formula & space group & system & functional & remark & result \\
\hline
Ti2NbSiC4(11-20) & P3m1 & 8.1 Å thick film & r2SCAN & - & density of states within about 0.2 eV of the Fermi energy 0.317 states/eV per atom \\
Ti2Se3(010) & P21/m & 3.5 Å thick film & LDA & - & density of states within about 0.2 eV of the Fermi energy 0.993 states/eV per atom \\
CuZr2Si4 & Cmcm & point defect Hf_Zr (10-fold site), doped with 12.5% hafnium & r2SCAN & - & density of states within about 0.4 eV of the Fermi energy 0.248 states/eV per atom \\
MnCr2V(100) & I4/mmm & 10.0 Å thick film & r2SCAN & - & density of states within about 0.2 eV of the Fermi energy 0.819 states/eV per atom \\
NpLi4O5 & I4/m & neutral point defect V_O (next to 4 Li and 2 Np), pure-element reservoirs, 30-atom supercell & r2SCAN & doubtful: it includes the strain energy of another functional's geometry & ΔE_f 5.30 eV \\
Hf2S2SeTe & P1 & - & HSE06+D3(BJ) & - & density of states within about 0.4 eV of the Fermi energy 0.100 states/eV per atom \\
Y2ScGe2 & P4/mbm & (100) surface, 10.9 Å film & r2SCAN+SOC & - & density of states within about 0.2 eV of the Fermi energy 0.801 states/eV per atom \\
GeBiTe3 & P-31m & sheet, 4 layers & PET-MAD-S 1.6+D3(BJ) (machine-learned potential) & - & energy of cleavage 0.30 J/m2 \\
MgBiS2Br & - & (100) film, about 13 Å thick (on the ordered crystal's own axes), with La for the outermost Bi & HISS & - & calculated electronic band gap 2.34 eV \\
Cr2WV & P4/mmm & point defect Zr_W, substitution level 1/8 & LDA & doubtful: the average over energy may be far from the value at the Fermi level itself, and can even change the other way & density of states within about 0.4 eV of the Fermi energy 0.726 states/eV per atom \\
W2VGeSi5(100) & Fmm2 & 4.5 Å thick film & PBEsol & - & vacuum work function 4.50 eV \\
YBiO2I2 & P4mm & neutral I vacancy (next to 1 Bi, 8 I, 4 O and 4 Y), 24-atom cell & r2SCAN+D3(BJ) & doubtful: the moment doesn't fit the electron count, so bands are partly filled on this k-mesh & cell spin magnetic moment 0.778 Bohr magnetons; maximum spin magnetic moment on a single atom 0.021 Bohr magnetons \\